V3TaC in Pnma by r²SCAN -> magnetic moment 0.00 μB/atom
double perovskite lanthanum zinc titanate by HSE06 -> magnetic moment 0.00 μB/atom
RhNb7 in R-3m by r²SCAN -> magnetic moment 0.00 μB/atom
Sr3Ba in Pm-3m by r²SCAN (remark: the magnetic order is undecided) -> magnetic moment 0.18 μB/atom
AgSbSe in Pnma by r²SCAN -> magnetic moment 0.00 μB/atom
orthoferrite TbFeO3 by r2SCAN+U+rVV10 (remark: 4f moments left out) -> magnetic moment 0.00 μB/atom
AsSe2 in C2 by vdW-DF3-opt2 -> magnetic moment 0.00 μB/atom
Sr2LaSbO6 in P21/c by r²SCAN -> magnetic moment 0.00 μB/atom